BaSrFe4O8 (P-31m) / PBEsol+DMFT at 600 K with no U on the anions, paramagnetic, at long wavelengths / long-wavelength index of refraction from dynamical mean-field theory: 1.89
ZnFe2(AsO4)2(OH)2 (P21/c) / PBEsol+DMFT at 600 K with no U on the anions, paramagnetic, at long wavelengths / long-wavelength index of refraction from dynamical mean-field theory: 1.87 [experiment: ZnFe2(AsO4)2(OH)2 (phase not stated): refractive index = 1.94 (at 589 nm, only one index listed)]
Ba3Mn2O8 (R-3m) / PBEsol+DMFT at 600 K with no U on the anions, paramagnetic, at long wavelengths / long-wavelength index of refraction from dynamical mean-field theory: 2.34
MgMnSe2 (P-4m2) / r²SCAN+DMFT at 600 K with no U on the anions, paramagnetic, at long wavelengths / long-wavelength index of refraction from dynamical mean-field theory: 2.13
ZnMnCl4 (P21/c), double counting: following, bands: r2scan, kelvin: 600, wavelength: 633 / r²SCAN+DMFT at 600 K with no U on the anions, paramagnetic, at long wavelengths / long-wavelength index of refraction from dynamical mean-field theory: 1.81
Ni3(AsO4)2 (Cmce) / r²SCAN+DMFT at 600 K with no U on the anions, paramagnetic, at long wavelengths / long-wavelength index of refraction from dynamical mean-field theory: 1.971
CaFeTeO6 (C2), double counting: following, bands: pbesol, kelvin: 600, wavelength: 633 / PBEsol+DMFT at 600 K with no U on the anions, paramagnetic, at long wavelengths / long-wavelength index of refraction from dynamical mean-field theory: 2.261
SrRuO4 (I41/a), double counting: following, bands: r2scan, kelvin: 600, wavelength: 633 / r²SCAN+DMFT at 600 K with a U on the anions, paramagnetic, at long wavelengths / long-wavelength index of refraction from dynamical mean-field theory: 2.38
FeSb2O4 (P42/mbc) / PBEsol+DMFT at 600 K with no U on the anions, paramagnetic, at long wavelengths / long-wavelength index of refraction from dynamical mean-field theory: 2.284
NiNb2Te2O10 (P-1) / r²SCAN+DMFT at 600 K with no U on the anions, paramagnetic, at long wavelengths / long-wavelength index of refraction from dynamical mean-field theory: 2.32
LiNbO3-type FeScO3 / PBEsol+DMFT at 600 K with no U on the anions, paramagnetic, at long wavelengths / long-wavelength index of refraction from dynamical mean-field theory: 2.10
MgV2O5 (Cmcm) / r²SCAN+DMFT at 600 K with no U on the anions, paramagnetic, at long wavelengths / long-wavelength index of refraction from dynamical mean-field theory: 2.07